{"formula": "Li4TiSnO6", "sg": "C2/m, #12", "xc": "RPA@r2SCAN", "remark": "doubtful: the cell and its end members may not have kept one structure", "enthalpy of mixing ΔH_mix from the Cmmm end members Li2SnO3 and Li2TiO3 [meV/atom]": 25.00}